Simulation summary

wurtzite GaN [P63mc], Ca on Ga's site next to Mn on Ga's site, charge 0, spin 3/2, about Cs symmetry, nucleus: Ga with 4 N at 1.89 to 2.03 Å, 3.3 Å from the atom with the most spin, mean of 2 alike / HSE06 (remark: the isotropic part lacks core polarization) / gallium-69 hyperfine parameter along the principal axis of weakest coupling 22.7 MHz / ⁶⁹Ga principal hyperfine coupling constant (second largest in magnitude) 23.1 MHz / principal value of A(⁶⁹Ga) with the greatest magnitude 27.1 MHz